According to rev-vdW-DF2//r2SCAN+rVV10, the reaction C8H11O3Si* + H2O → C8H12O3Si + OH* at a full inhibitor layer of trimethoxy(phenyl)silane (bound by SiPh(OMe)3 + H* → SiC8H11O2* + CH4O; 2.5 per nm²) on amorphous HfO2 with 6.7 OH/nm² (1.19 nm² cell) (remark: r2SCAN+rVV10 missed its lab check on layers' densities and losses; a higher saddle may lie on the way; an unconfirmed saddle; one patch of a glass that a learned potential made) has an activation barrier relative to the adsorbed state of 1.03 eV and a TS energy relative to separated reactants of 0.44 eV.
At the transition-state theory on optB88-vdW//r2SCAN+rVV10 level, triisobutylaluminium adsorbed on a full inhibitor layer of butanethiol (bound by BuSH → C4H9S* + ½ H2; 6.1 per nm²), less one molecule per cell, on bare W(110) (1.48 nm² cell) (remark: not checked against measurements; the reference layer relaxed to a lower form; with estimated vibrations) shows a log10 k_des (k_des in s⁻¹) for desorption of the intact molecule at 150 °C of 8.7, a log10 k_des (k_des in s⁻¹) for desorption of the intact molecule at 250 °C of 10.8 and a log10 k_des (k_des in s⁻¹) for desorption of the intact molecule at 350 °C of 12.1.
At the transition-state theory on rev-vdW-DF2//r2SCAN+rVV10 level, the reaction [C6H6N]* + RuCpEt(CO)2 → [C6H6N]Ru(C5H5)Et(CO)* + CO (RuCpEt(CO)2 = dicarbonyl(cyclopentadienyl)(ethyl)ruthenium) at a full inhibitor layer of aniline (bound by aniline → C6H6N* + ½ H2; 4.5 per nm²), less one molecule per cell, on bare (100) face of TiN (1.78 nm² cell, gas at 10 Pa) (remark: not checked against measurements; from a constrained structure, not a true saddle; with estimated vibrations) shows a lg(k/s⁻¹) for the reaction starting from the adsorbed state, 250 °C of -19.2.
At the transition-state theory on optB88-vdW//r2SCAN+rVV10 level, the reaction Mo(MeCp)(CO)2(NO) → Mo(MeCp)(CO)(NO)* + CO (Mo(MeCp)(CO)2(NO) = dicarbonyl(methylcyclopentadienyl)(nitrosyl)molybdenum) at a full inhibitor layer of bis(dimethylamino)dimethylsilane (bound by SiMe2(NMe2)2 + H* → SiC4H12N* + C2H7N; 2.1 per nm²) on amorphous SiO2 with 4.1 OH/nm² (1.45 nm² cell, gas at 10 Pa) (remark: not checked against measurements; an unconfirmed saddle; one patch of a glass that a learned potential made; the slab has a lower form; with estimated vibrations) shows a lg(k/s⁻¹) for the reaction starting from the adsorbed state, 250 °C of -9.3.
According to rev-vdW-DF2//r2SCAN+rVV10, the reaction C4H10N* + H2 → BuNH2 + H* at a full inhibitor layer of butylamine (bound by BuNH2 → C4H10N* + ½ H2; 2.5 per nm²) on bare ruthenium(0001) (1.57 nm² cell) (remark: r2SCAN+rVV10 missed its lab check on layers' densities and losses) has a reaction energy before product desorption, relative to the separated reactants of -1.09 eV, a ΔE_r for non-interacting reactants going to non-interacting products of 0.24 eV and an E_des of the gaseous product of 1.33 eV.
At the optB88-vdW//r2SCAN+rVV10 level, the reaction Mo(CO)6 → Mo(CO)5* + CO* (and then CO leaves to the gas) on Cu(100) with a c(2×2) Cl overlayer at half-monolayer coverage in fourfold hollows (1.01 nm² cell) (remark: not checked against measurements) shows a reaction energy before product desorption, relative to the separated reactants of 0.33 eV, a ΔE_r for non-interacting reactants going to non-interacting products of 0.55 eV and an E_des of the gaseous product of 0.22 eV.
At the transition-state theory on ωB97M-V//r2SCAN+rVV10 level, the reaction [C4H9O3P]H* + MoO2Cl2 → [C4H9O3P]MoO2Cl* + HCl at a full inhibitor layer of butylphosphonic acid (bound by BuPO3H2 + OH* → PC4H10O3* + H2O; 1.4 per nm²), less one molecule per cell, on amorphous WO3 with an OH density of 4.1 nm⁻², as a model of native W oxide (1.46 nm² cell, gas at 10 Pa) (remark: not checked against measurements; a chelated product may be lower; a lower path may exist; from a constrained structure, not a true saddle; one patch of a glass that a learned potential made; the products lie above the transition state; the separated products may be too high; with estimated vibrations) shows a log10 of the net rate per site in s⁻¹ at 250 °C, ignoring competing reactions of -0.3, a log10 of the net rate per site in s⁻¹ at 400 °C, ignoring competing reactions of 0.1 and a log10 of the net rate per site in s⁻¹ at 550 °C, ignoring competing reactions of 0.1.